Calculated properties

At the DFT-PBE level, the (1 0 0) face of HfZrN [#31] (d<sub>slab</sub> = 4.9 Å) shows a surface energy of 2.19 J/m2.
According to DFT-PBE, an atomically thin sheet of W<sub>2</sub>MoS<sub>5</sub>Se [#8] (1L) has a theoretical minimum direct band gap of 1.738 eV.
At the DFT-PBEsol level, LaSi<sub>2</sub>NbO<sub>8</sub> [#119] shows a mean atomic volume of 11.8 Å³/atom.
According to MACE-MPA-0 (machine-learned potential), AgCuAl<sub>3</sub> [#156] (remark: without LO-TO splitting) has an ω<sub>max</sub>(Γ) of 310 cm^-1.
At the DFT-r2SCAN level, the (010) surface of Ga3AlN2P2 [Cm] (5.3 Å film) shows a mean NN distance of 1.992 angstrom, a slab thickness between the outermost nuclei of 4.237 angstrom and a separation of the closest pair of atoms of 1.793 angstrom.
At the PBE+D3 level, an atomically thin sheet of rhombohedral bismuth selenide [#166] (2L) shows an electron affinity of 5.07 eV.
According to DFT-PBE, a (010) thin film of ordered Hf<sub>0.5</sub>Zr<sub>0.5</sub>O<sub>2</sub> (film thickness ca. 7 Å, Miller indices {100} referred to the underlying tetragonal lattice) has a valence band maximum below the vacuum level of 5.79 eV.
At the DFT-PBE level, C substituting for N (site 3 of 4) in Ga3Al3N4As2 [P1] (1 in 8) shows an a-axis length of 3.337 angstrom, a length of lattice vector b of 5.750 angstrom, a lattice parameter c of 9.277 angstrom, a ⟨d⟩ from the doped site to its 4 NNs of 1.989 angstrom and a ΔV/V (per-atom volumes) of 0.058 %.